Q: What does r²SCAN-D4//PBE0-D3(BJ) give for the gas-phase reaction Mg(acac)2(AsH3) → Mg(acac)2 + AsH3 (acac: acetylacetonato) (remark: not checked against measurements; a ligand is only loosely held)?
A: The DH_298 (bond dissociation enthalpy) is 10.3 kJ mol⁻¹.

Q: What does PBE0-D3(BJ) give for the gas-phase reaction Ti(NMe2)4(NMe3) → Ti(NMe2)4 + NMe3 (remark: not checked against measurements; a ligand is only loosely held)?
A: The DH_298 (bond dissociation enthalpy) is 17.5 kJ mol⁻¹ and the entropy change of the reaction at 298 K and 1 bar is 149 J/(mol K).